r2SCAN meta-GGA run on amorphous InGaZnO4, 14 non-hydroxyl O atoms (those within 4 Å of the defect) at interstitial H (charge +1; as a hydroxyl; nearest metals Ga at 2.3 Å, Zn at 2.6 Å, In at 2.8 Å, In at 2.9 Å and In at 3.0 Å) (remark: not checked against measurements; a learned potential made the glass; includes a lasting rearrangement of the glass; without the cell's charged background, about 0.2 eV higher per unit of positive charge) finished: average initial-state O 1s core-level binding energy shift relative to the same atoms in the defect-free structure = -0.05 eV